Rb3TaSe2Po2 in Fmm2 was studied in GGA-PBEsol, where its average volume per atom equals 40.1 Å³ per atom.
Within GGA-PBEsol, the (010) surface of K2Ag2GeSe4 in Fddd (6.8 Å film) is found to have a calculated energy band gap of 1.58 eV. When bulk K2Ag2GeSe4 (orthorhombic) is measured, the band gap is 2.0 eV.
a MgAgCl₃(11-20) slab in #148 (6.5 Å thick film) was studied in r2SCAN+D4, where its conduction band minimum below the vacuum level equals 3.55 eV.
Within GGA-PBEsol, the (010) surface of Na2CN2 in C2/m (19.8 Å film) is found to have a calculated direct gap E_g,dir of 3.040 eV.
Within HISS, a RuNi₃Cu₂(11-20) slab in #156 (6.3 Å thick film) is found to have a calculated energy band gap of 0.00 eV.
a TaRh₂(001) slab in #63 (5.8 Å thick film) was studied in HSE, where its WF equals 4.65 eV.
The (110) surface of PbCO2Cl in C2/m (16.6 Å film) was studied in LDA (remark: doubtful: it includes the strain energy of another functional's geometry), where its surface energy σ equals 0.29 J/m2.
Within GGA-PBEsol, Fe₂Al₃ in #139 is found to have a shear sound speed (polycrystalline) of 4.466 km/s and a Debye temperature from elastic constants of 642.3 K.
a LaRhIn(10-10) slab in #189 (6.5 Å thick film) was studied in MS0 (remark: doubtful: it includes the strain energy of another functional's geometry), where its surface energy σ equals 1.08 J/m2.
Within GGA-PBEsol, a CrPt(101) slab in #123 (8.7 Å thick film) (remark: not the ground state; doubtful: the cells may be in different spin or electronic states, so their differences needn't come from the stated change) is found to have a total magnetic moment per atom of 0.18 μ_B/atom.
a Pd₆Au₅In(001) slab in #71 (12.5 Å thick film) was studied in HSE (remark: doubtful: it includes the strain energy of another functional's geometry), where its surface energy σ equals 1.18 J/m2.
A neutral Hf monovacancy (VHf) (site 3 of 3) in Hf₅TiC₆ in #123 (calculated in a cell of 48 atoms) was studied in r²SCAN, where its DOS near E_F (about ±0.4 eV) equals 0.191 states/eV per atom.